First-principles data

Q: What does r2SCANh give for AlPO4 (I-4, no. 82)?
A: The calculated widest gap near the Fermi level is 7.324 eV and the calculated gap between filled and empty levels is 7.324 eV.
When AlPO4 (phase not stated) is measured, the optical gap is 8.1 eV.

Q: What does HSEsol give for Ga_Si (site 2 of 2) in LuSi2NbO8 (I-4m2, no. 119) (1 in 6)?
A: The calculated widest gap near the Fermi level is 3.943 eV, the calculated gap between filled and empty levels is 0.000 eV and the largest spin moment on one atom is 0.087 μB.